| Compound | System | Functional | Intrinsic atomic orbital (IAO) charge of the Ce atom [e] | Intrinsic atomic orbital (IAO) charge of the 1-hydroxyethane-1,1-diphosphonate ligand [e] | Mean IAO charge of the aqua ligands [e] | IAO charge on the most positive H [e] | net spin population (α − β) on Ce |
|---|---|---|---|---|---|---|---|
| aqueous [Ce(C2H6O7P2)(H2O)6]⁺ | capped square antiprismatic, doublet, ligand bound by 1 alcohol OH and 2 phosphoryl O, protonated at coordinated alcohol O and phosphoryl O ×2; ligand, in any protonation state: 1-hydroxyethane-1,1-diphosphonate | ωB97M-V/SMD//B3LYP-D4 with no outer waters | 1.42 | -1.33 | 0.15 | 0.432 | 1.01 |